First-principles data

ωB97M-V//ωB97X-D3(BJ) predicts that gaseous AsH(iPr)⁺ (rearranged, cation of: hydrido(isopropyl)arsenic) has a ground-state spin multiplicity of 1.

ωB97M-V//ωB97X-D3(BJ) gives gaseous WCl4(OH)⁺ (cation of: tetrachloro(hydroxo)tungsten) a ground-state spin multiplicity of 1.

ωB97M-V//ωB97X-D3(BJ) gives gaseous Ru(C6H6)2 (name: bis(benzene)ruthenium) a ground-state spin multiplicity of 1.

ωB97M-V//ωB97X-D3(BJ) predicts that gaseous Sn(iPr) (name: isopropyltin) has a ground-state spin multiplicity of 2.